{"compound": "vacancy-compensated Ga-doped Pca2₁ ZrO2, Ga on 12.5% of cation sites and vacancies on 3.12% of O sites", "system": "(111) film at 0% biaxial strain, one quasi-random Zr28Ga4O62 cell, single domain, axis 1 the long one and 3 along the polarization as counted from fluorite", "method": "r2SCAN+rVV10", "remark": "the polar phase is strongly distorted", "clamped-ion piezoelectric constant e33 [C/m²]": 0.43, "internal-strain part of the piezoelectric constant e33 [C/m²]": -1.42, "clamped-ion elastic constant C33 [GPa]": 427}
{"compound": "vacancy-compensated Lu-doped Pca2₁ HfO2, Lu on 6.25% of cation sites and vacancies on 1.56% of O sites", "system": "(111) film at -2% biaxial strain, one quasi-random Hf30Lu2O63 cell, single domain, axis 1 the long one and 3 along the polarization as counted from fluorite", "method": "r2SCAN+rVV10", "clamped-ion piezoelectric constant e33 [C/m²]": 0.59, "internal-strain part of the piezoelectric constant e33 [C/m²]": -2.16, "clamped-ion elastic constant C33 [GPa]": 469}
{"compound": "Be-Ti co-doped wurtzite AlN with 4.17% Be and 4.17% Ti on the cation sites", "system": "stress-free, one quasi-random Al44Be2Ti2N48 cell, single domain", "method": "r2SCAN+rVV10", "clamped-ion piezoelectric constant e33 [C/m²]": -0.49, "internal-strain part of the piezoelectric constant e33 [C/m²]": 2.04, "clamped-ion elastic constant C33 [GPa]": 464}
{"compound": "Mg,W-codoped polar orthorhombic HfO2 (Pca2₁) with 3.12% Mg and 3.12% W on the cation sites", "system": "stress-free, one quasi-random Hf30MgWO64 cell, single domain, axis 1 the long one and 3 along the polarization as counted from fluorite", "method": "r2SCAN+rVV10", "clamped-ion piezoelectric constant e33 [C/m²]": 0.61, "internal-strain part of the piezoelectric constant e33 [C/m²]": -2.05, "clamped-ion elastic constant C33 [GPa]": 455}